Within r²SCAN+rVV10//rev-vdW-DF2, the reaction ZrCp2Cl2(g) + Si3H8(g) → ZrSi2(s) + 2 CpH(g) + SiCl2(g) + 3 H2(g) (remark: this method missed its lab check, putting depositions too far uphill) is found to have an E<sub>elec</sub>(products) − E<sub>elec</sub>(reactants) of 3.38 eV, a Δ<sub>r</sub>G at 200 °C, p<sub>i</sub> = 1 bar for every gas of 0.89 eV, a Δ<sub>r</sub>G at 300 °C, p<sub>i</sub> = 1 bar for every gas of 0.40 eV and a Δ<sub>r</sub>G at 400 °C, p<sub>i</sub> = 1 bar for every gas of -0.08 eV.